PBEsol on HSE06 geometries predicts that the Si_Al–Ga_Al complex in alpha-aluminium oxide (space group R-3c, rhombohedral) (charge 0, spin 1/2, about C3 symmetry, nucleus: Al with 6 O at 1.84 to 2.01 Å, 3.31 Å from the atom with the most spin, mean of 3 alike) (remark: this charge is never the stable one; the isotropic part lacks core polarization) has a ²⁷Al isotropic hyperfine coupling constant of 9.58 MHz and a b(²⁷Al) = (A_∥ − A_iso)/2 of 0.52 MHz. hybrid DFT (HSE06) gives Cr_Al in aluminium nitride (AlN) (charge -2, spin 5/2, about C3v symmetry, nucleus: Al with 4 N at 1.82 to 1.91 Å, 3.16 Å from the atom with the most spin, mean of 3 alike) (remark: the isotropic part lacks core polarization) a ²⁷Al isotropic hyperfine coupling constant of 3.07 MHz and a b(²⁷Al) = (A_∥ − A_iso)/2 of 0.52 MHz.